DFT results

Ag3PdHf2 (P4mm, #99) was studied in r2SCAN, where its c-axis resistivity scaling figure of merit (ρ0λ) equals 69.60 10⁻¹⁶ Ω m². Within PBEsol, Zn3AuCu2 (P4/mmm, #123) is found to have a c-axis resistivity scaling figure of merit (ρ0λ) of 9.279 10⁻¹⁶ Ω m². Ru5W (P-62m, #189) was studied in PBEsol, where its c-axis resistivity scaling figure of merit (ρ0λ) equals 9.443 10⁻¹⁶ Ω m², its ν_VRH equals 0.252, its polycrystalline P-wave velocity equals 6.647 km s⁻¹, its polycrystalline shear wave velocity equals 3.830 km s⁻¹ and its ΘD (elastic) equals 529.1 K. rock-salt TiC (Fm-3m) (+0.75% uniaxial strain along [001]) was studied in PBEsol, where its c-axis resistivity scaling figure of merit (ρ0λ) equals 23.61 10⁻¹⁶ Ω m², its energy relative to the unstrained structure equals 0.823 meV/atom, its σ_uniaxial (tensile > 0) equals 3.579 GPa and its mean Fermi velocity ⟨vF⟩ equals 5.597 10⁵ m/s. Within PBEsol, Zn4AuTi (P6/mmm, #191) (keeping the ZrAuZn4 lattice) is found to have a c-axis resistivity scaling figure of merit (ρ0λ) of 9.104 10⁻¹⁶ Ω m². ZrZn (P4/nmm, #129) was studied in r2SCAN, where its c-axis resistivity scaling figure of merit (ρ0λ) equals 30.43 10⁻¹⁶ Ω m². Within PBEsol, Cu2MgB2 (I4/mmm, #139) is found to have a c-axis resistivity scaling figure of merit (ρ0λ) of 9.518 10⁻¹⁶ Ω m², a ν_VRH of 0.316, a polycrystalline P-wave velocity of 6.631 km s⁻¹, a polycrystalline shear wave velocity of 3.443 km s⁻¹ and a ΘD (elastic) of 525.2 K. Y2MoAl3 (R-3m) (on the lattice of Sc2MoAl3) was studied in r2SCAN, where its c-axis resistivity scaling figure of merit (ρ0λ) equals 14.68 10⁻¹⁶ Ω m².